Calculated properties

[DFT-r2SCAN] tetragonal calcium aluminum silicide CaAl2Si2(116) surface [I4/mmm, tetragonal]: γ_surf = 0.50 J m⁻²
[DFT-r2SCAN] tetragonal Ag2CdSiO4(110) surface [I-4, tetragonal]: γ_surf = 1.00 J m⁻²
[DFT-r2SCAN] orthorhombic LaYO3(121) surface [Pnma, orthorhombic]: γ_surf = 1.13 J m⁻²
[DFT-r2SCAN] Y2Mn2Co15 [R-3m], (21-31) surface: γ_surf = 2.20 J m⁻²
[DFT-r2SCAN] cubic samarium rhodium carbide SmRh3C(211) surface [Pm-3m, cubic]: γ_surf = 1.91 J m⁻²
[r²SCAN+rVV10] monoclinic Cu2GeTe2S(13-1) surface [Cc, monoclinic]: γ_surf = 0.45 J m⁻²
[DFT-r2SCAN] V20Si4C7P [Cmm2], (102) surface: γ_surf = 2.74 J m⁻²
[DFT-r2SCAN] Cs2KAuGe4 [Pmmn], (100) surface: γ_surf = 0.28 J m⁻²
[r²SCAN+rVV10] chalcopyrite CuAlS2(211) surface: γ_surf = 0.91 J m⁻²
[r²SCAN+rVV10] monoclinic titanium vanadium oxide TiV2O4(001) surface [C2/m, monoclinic]: γ_surf = 1.47 J m⁻²
[DFT-r2SCAN] hexagonal Y-Ga compound Y5Ga3(11-21) surface [P6_3/mcm, hexagonal]: γ_surf = 1.19 J m⁻²
[DFT-r2SCAN] cubic Dy-Tl compound DyTl3(110) surface [Pm-3m, cubic]: γ_surf = 0.69 J m⁻²
[DFT-r2SCAN] orthorhombic magnesium indium germanide Mg3In2Ge3(101) surface [Pnma, orthorhombic]: γ_surf = 0.59 J m⁻²
[DFT-r2SCAN] monoclinic SrLaZnRuO6(011) surface [P2_1, monoclinic] (remark: may be polar): γ_surf = 1.41 J m⁻²
[r²SCAN+rVV10] orthorhombic Sc-Cu-In compound ScCuIn2(132) surface [Cmcm, orthorhombic]: γ_surf = 1.13 J m⁻²
[DFT-r2SCAN] cubic zirconium rhodium arsenide ZrRhAs(331) surface [F-43m, cubic] (remark: may be polar): γ_surf = 1.96 J m⁻²
[DFT-r2SCAN] tetragonal copper magnesium tin telluride Cu2MgSnTe4(101) surface [I-4, tetragonal]: γ_surf = 0.39 J m⁻²
[DFT-r2SCAN] tetragonal hafnium niobium silicide HfNbSi(112) surface [P4/nmm, tetragonal]: γ_surf = 2.39 J m⁻²
[r²SCAN+rVV10] InSn3Te4 [P4/mmm], (111) surface: γ_surf = 0.37 J m⁻²
[r²SCAN+rVV10] Na2BrCl [R-3m], (21-34) surface: γ_surf = 0.36 J m⁻²
[DFT-r2SCAN] orthorhombic Ca-Pt-Cu compound Ca3Pt2Cu(201) surface [Pnma, orthorhombic]: γ_surf = 0.88 J m⁻²
[DFT-r2SCAN] trigonal strontium platinum boride SrPt6B4(21-30) surface [P-3m1, trigonal]: γ_surf = 1.18 J m⁻²
[DFT-r2SCAN] GeO [P212121], (100) surface: γ_surf = 0.38 J m⁻²
[r²SCAN+rVV10] orthorhombic rubidium mercury selenide Rb2HgSe2(111) surface [Pbam, orthorhombic]: γ_surf = 0.30 J m⁻²
[DFT-r2SCAN] monoclinic AlSb(BO3)2(111) surface [C2, monoclinic]: γ_surf = 0.91 J m⁻²
[DFT-r2SCAN] triclinic lanthanum vanadium tungsten oxide La8V7WO32(-111) surface [P1, triclinic]: γ_surf = 0.56 J m⁻²
[r²SCAN+D4] BiSbS3 [Pnma], (301) surface: γ_surf = 0.31 J m⁻²
[r²SCAN+rVV10] tetragonal copper gallium selenide CuGa5Se8(001) surface [P-42m, tetragonal] (remark: may be polar): γ_surf = 0.54 J m⁻²
[DFT-r2SCAN] triclinic cadmium beryllium niobium oxide Cd15Be8NbO24(010) surface [P1, triclinic]: γ_surf = 0.70 J m⁻²
[DFT-r2SCAN] tetragonal rubidium tin telluride RbSnTe2(101) surface [I4/mcm, tetragonal] (remark: perhaps lowered by a distortion): γ_surf = 0.14 J m⁻²
[DFT-r2SCAN] hexagonal calcium hafnium nitride CaHf3N4(10-12) surface [P6_3/mmc, hexagonal]: γ_surf = 1.81 J m⁻²
[DFT-r2SCAN] orthorhombic Y-In-Sn compound Y2InSn3(102) surface [Amm2, orthorhombic]: γ_surf = 0.86 J m⁻²